pre-reaction complex of the gas-phase ligand exchange HfH3Cl + AlH3 → HfH4 + AlH2Cl, singlet by ωB97X-D3(BJ) -> hafnium–chlorine distance for the bond that the reaction cleaves 2.34 angstrom, Mayer bond order of the Hf–Cl bond broken in the reaction 1.12, aluminum–hydrogen distance for the bond that the reaction cleaves 1.67 angstrom, Mayer bond order of the Al–H bond broken in the reaction 0.58, d(Hf–H) for the bond formed by the reaction 2.09 angstrom, Hf–H Mayer BO (bond made in the reaction) 0.37